formula; space group; system; method; lowest optical phonon at the zone centre (negative if imaginary) [cm⁻¹]
hexagonal-diamond Ge; -; +3.6% biaxial strain in the (0001) plane; LAK; 61.62
TlAlPAs; #156; -; DFT-PBEsol; 47.74
TaNbC2; R-3m; at 6 GPa; PET-OMat-S (machine-learned potential); 102.6
SnPbSSe; -; two-dimensional (2D) nanosheet; AM05; 25.94
wurtzite CdSe; P63mc; -1.5% uniaxial strain along [11-20]; DFT-PBE; 30.97
ordered CdTe0.25S0.75; #215; +2.4% uniaxial strain along [111], other dimensions held; DFT-PBEsol; 47.82
Li2TaNbS6; R3; -; SevenNet-l3i5 (machine-learned potential); 49.58
LaLiOS; #129; -; PET-MAD-S 1.6 (machine-learned potential); 86.16